First-principles data

* ZnAl13Co2 (#38): PET-OMat-S (machine-learned potential) (remark: doubtful: it relaxed to a cell whose proportions differ from the given one's by over 8%) volume 15.0 Å³ per atom
* AlSnCoRu (#99): DFT (PBE) density of states within about 0.2 eV of the Fermi level 0.364 states/eV per atom, spin polarisation near the Fermi level 4.08 %, largest spin moment on one atom 0.496 μB
* Mg3Zn2O5 (C2/m): PBE+D4 volume 9.8 Å³ per atom
* ZrPbO3 (#221), at 5 GPa: DFT (PBEsol) lattice constant a 4.103 Å, mean distance to the nearest neighbour 2.222 Å, mean distance from the Zr site to its 6 nearest neighbours 2.052 Å [experimental value: ZrPbO3 (cubic perovskite, Pm-3m) at ambient pressure: a = 4.161 Å (520 K)]
* ordered PtSi0.25Ge0.75 (#6): DFT (PBE) density 12.91 g/cm³, mean distance to the nearest neighbour 2.486 Å, lattice constant a 5.800 Å, lattice constant b 3.715 Å, lattice constant c 6.128 Å, β of the conventional cell 90.20 °
* GaCuPt (#216): DFT (PBE) density of states within about 0.2 eV of the Fermi level 0.436 states/eV per atom, mean Fermi velocity 8.763 10⁵ m/s
* ScBe2N2Cl (#187): SevenNet-l3i5+D3(BJ) (machine-learned potential) elastic constant C44 47.45 GPa, Poisson's ratio (Hill average) 0.305, longitudinal speed of sound in a polycrystal 8.983 km/s, transverse speed of sound in a polycrystal 4.758 km/s, elastic Debye temperature 732.0 K
* AlGaAsSb (#156): optB88-vdW (remark: doubtful) shear modulus (Hill average) 29.44 GPa, Young's modulus (Hill average) 74.06 GPa, elastic constant C11 90.23 GPa, elastic constant C12 37.22 GPa, elastic constant C13 21.54 GPa, elastic constant C33 118.2 GPa
* Al2PbS4 (#66), -1% biaxial strain in the (001) plane: PET-OMat-S (machine-learned potential) volume 23.5 Å³ per atom
* BN, two-dimensional (2D) nanosheet, +1.2% uniaxial strain along a shortest lattice vector: r2SCAN meta-GGA lowest optical phonon at the zone centre (negative if imaginary) 829.8 cm⁻¹
* CuGaSiO4 (Cc), -1% biaxial strain in the (001) plane: r²SCAN+D4 mean electron effective mass 1.04 electron masses
* Bi2InAg (#71), +1% biaxial strain in the (001) plane: MS2 calculated band gap 0.00 eV
* ordered Zr0.5Ti0.5Ge (#123): DFT (PBE) bulk modulus 108 GPa
* VSr2LuO6 (#123): DFT (PBEsol) formation energy -3.01 eV per atom
* RhRu5 (#12), +0.8% biaxial strain in the (001) plane: DFT (PBEsol) volume 13.6 Å³ per atom
* Cu2NF (#115), +1.5% biaxial strain in the (001) plane: DFT (PBE) volume 12.3 Å³ per atom
* Nb3MoCo12 (P4/mmm), +2% biaxial strain in the (001) plane: SevenNet-0 (machine-learned potential) volume 12.2 Å³ per atom
* NbTaLi2O6 (#146): revPBE (remark: doubtful) mean electron effective mass 3.15 electron masses
* HgMgSeTe (#160): DFT (PBEsol) (remark: without LO-TO splitting) highest zone-center phonon frequency 248 cm⁻¹
* InGa2B2P5 (I-4m2): DFT (PBEsol) volume 17.2 Å³ per atom
* klockmannite CuSe: TPSS (remark: doubtful: it includes the strain energy of another functional's geometry) formation energy -0.03 eV per atom [experimental value: formation enthalpy -39.5 kJ/mol (α, 298.15 K, direct synthesis calorimetry)]
* Bi2S3, two-dimensional (2D) nanosheet, +1% biaxial strain in its plane: SCAN ionization potential 6.17 eV
* InAl4As4Sb (Imm2): MACE-MPA-0 (machine-learned potential) lowest optical phonon at the zone centre (negative if imaginary) 52.13 cm⁻¹
* NbLuO4 (#115): DFT-LDA hole mass (harmonic mean over directions) 1.432 m_e